{"formula": "tetragonal tantalum heminitride", "sg": "No. 141", "xc": "r2SCAN", "ΔH_f [eV per atom]": -0.94, "experiment": "Ta2N (phase not stated): formation enthalpy = -65 kcal/mol (298 K)"}
{"formula": "monoclinic diiron trioxide", "sg": "No. 12", "xc": "r²SCAN+U+rVV10", "magnetic moment [μ_B/atom]": 0.50, "experiment": "Fe2O3 (γ): saturation moment per atom = 0.46 μB (0 K)"}